Calculated properties

We ran PBEsol ΔSCF on r2SCAN+rVV10 geometries on a surface Zn atom (bonded to 5 O; 1.1 Å below the adsorbate-free surface's top heavy atom; one of 2 alike) beside intact adsorbed SiMe3(NMe2) on hydroxylated wurtzite ZnO(0001), with 5.6 bridging OH per nm² (coverage 0.92 per nm²) (remark: its lab check passed, but had no case like this; the slab has an unscreened polarization field; the slab's own field lowers the top's lines by roughly 0.2 eV against the substrate's; its calibration, in a metal, may not carry over; a bond of the surface opens) and found that its core-level Zn 2p3/2 binding energy (from the vacuum level of the adsorbate-free surface, calibrated to one measured line) is 1024.19 eV.